DFT results

At the r²SCAN+rVV10 level, an isolated slab with 6 metal-atom layers built from bulk P42/nmc HfO2 in the (101) orientation (indexed on a 3.6 × 3.6 × 5.2 Å cell, bare, doped with 1 Si for Hf per 45 Å² cell, dopants in the outermost cation layer) (remark: this method missed its lab check; the doped film is only metastable) shows a segregation energy from the film's middle (negative if favorable) of -0.116 eV per Si.

At the r²SCAN+rVV10 level, a freestanding ZrO2 membrane with (100) faces and 6 cation layers, derived from the polar oIII polymorph (Pca2_1) (polar axis c, 1×2 cell, bare, doped with 1 Si for Zr per 51 Å² cell, dopants in the second cation layer) (remark: this method missed its lab check; includes the doped film's leaving its phase; includes the doped film's leaving its phase with the dopants in the middle) shows a segregation energy from the film's middle (negative if favorable) of 0.003 eV per Si.

At the one-shot HSE06 on r²SCAN+rVV10 orbitals and geometries level, a free-standing (001) film of 6 cation layers cut from polar orthorhombic (Pca21) Hf0.5Zr0.5O2 (polar axis c, Hf and Zr in alternate planes, 1×2 cell, with 2 × (OH⁻ added on the positive face and H⁺ added on the negative face), doped with 1 Si for Hf per 53 Å² cell, dopants in the outermost cation layer at the polarization's positive face) (remark: the same calculation in r2SCAN+rVV10 missed its lab check; the doped film is only metastable with the dopants in the middle) shows a segregation energy from the film's middle (negative if favorable) of -1.095 eV per Si.